Simulation summary

At the r²SCAN+U+rVV10 level, BaVHO2 (P4/mmm) shows a density of 5.93 g/cm³ and an energy above competing phases of -77 meV/atom.
At the r²SCAN+rVV10 level, ThTe2 (I4_1/amd) shows a density of 6.32 g/cm³ and a cohesive energy of 5.05 eV/atom.